Crystal & Space group & Case & Theory & Mean density of states in a window of roughly ±0.4 eV centred on E_F [states/eV per atom] \\
\hline
H2Hf2Pd & #139 & neutral V_H center, 25-atom cell & DFT (PBEsol) & 0.600 \\